Task: estimate the DFT-PBEsol result for (B, Y)-codoped w-AlN with B on 8.33% and Y on 8.33% of cation sites (unstressed, disorder represented by a single Al40B4Y4N48 quasirandom cell).
Answer: ε11^S (static, ⊥ c) 10.32 and κ33 (static, fixed strain) 11.60

Q: What does HSE06 on r2SCAN geometries give for an In atom (neighbours O at 2.11, 2.12, 2.14 and 2.16 Å; nearest metal Zn at 2.84 Å; 1.92 Å from the defect) with the most spin in its sphere at an O vacancy (charge +1; the missing O was bonded to 3 In and 1 Zn; nearest metals In at 1.9 Å, Zn at 2.2 Å, In at 2.3 Å, In at 2.4 Å and Ga at 3.3 Å) in amorphous In-Ga-Zn-O (In:Ga:Zn = 2:1:1) (remark: not checked against measurements; a learned potential made the glass; this method's Ga and In couplings were 30 to 70% too small in two measured radicals; the isotropic part lacks core polarization; this form is never the stable one in HSE06)?
A: The ¹¹⁵In Fermi contact hyperfine coupling is 2988 MHz, the principal ¹¹⁵In hyperfine coupling constant of least magnitude is 2905 MHz, the ¹¹⁵In A-tensor principal value (middle by absolute value) is 2912 MHz and the largest-magnitude eigenvalue of the In-115 hyperfine matrix is 3147 MHz.

Q: What does ωB97M-V//r2SCAN+rVV10 give for the reaction SiH2Cl2(g) + H* → SiH2Cl* + HCl(g) (exchange with a surface group; the two bonds swap partners) at a surface C atom at a step's edge on H-covered 4H-SiC(0001) with bilayer steps (2.62 nm² cell) (remark: not checked against measurements)?
A: The activation barrier relative to the adsorbed state is 3.56 eV, the apparent barrier referenced to separated reactants is 3.18 eV, the activation energy of the reverse reaction starting from the adsorbed products is 2.28 eV and the energetic span of the reaction path, desorption included (largest rise from any state to a later one) is 3.56 eV.

Task: estimate the RPBE//rev-vdW-DF2 result for MoO2Br* → MoO2* + Br* on the Si-terminated tetragonal MoSi2(112) surface (remark: this method puts whole depositions too far uphill; the surface itself rearranges).
Answer: reaction energy with each species adsorbed separately -0.35 eV

Task: estimate the BEEF-vdW on rescaled rev-vdW-DF2 geometries result for one ruthenium atom incorporated on the tantalum sublattice of TaSi2 at 4.2 Å below the silicon-terminated (10-12) face (remark: the same calculation in rev-vdW-DF2 missed its lab check on pure metals).
Answer: substitution energy of Ru for Ta relative to bulk Ru and bulk Ta 0.65 eV

Q: What does transition-state theory on ωB97M-V//r2SCAN+rVV10 give for the reaction [CHO2]* + MoO2Cl2 → Cl* + [CHO2]MoO2Cl* at a full inhibitor layer of HCOOH (bound by HCOOH + OH* → CHO2* + H2O; 4.5 per nm²) on amorphous Al2O3 with 7.2 OH/nm² (surface cell area 1.11 nm², p = 10 Pa) (remark: not checked against measurements; an unconfirmed saddle; one patch of a glass that a learned potential made; the slab has a lower form; with estimated vibrations)?
A: The base-10 logarithm of the unimolecular rate constant from the adsorbed state in s⁻¹ at 400 °C is 1.8.

Task: estimate the DFT-PBEsol result for wz-GaN with a cation-site Dy concentration of 8.33% (no applied stress, one SQS realization with cell contents Ga44Dy4N48, uniformly poled (one domain)) (remark: the same calculation in r2SCAN+rVV10 missed its lab check).
Answer: piezoelectric charge constant d33 4.8 pm/V, piezoelectric charge constant d31 -2.3 pm/V, piezoelectric charge constant d15 -3.6 pm/V and effective piezoelectric coefficient d33,f of a clamped film along c 3.30 pm/V

Q: What does DFT (r2SCAN) give for an O atom (bonded to 1 In, 1 Ga and 1 Zn; 2.80 Å from the defect) at interstitial H (charge -1; as H on metal; nearest metals Ga at 1.7 Å, Zn at 1.8 Å, Zn at 2.6 Å, In at 3.0 Å and Ga at 3.1 Å) in amorphous phase of InGaZnO4 (270 K/ps quench) (remark: such values missed their lab check; a learned potential made the glass; usually not the lowest form at this charge)?
A: The oxygen-17 quadrupolar coupling C_Q is -3.37 MHz and the EFG tensor asymmetry is 0.61.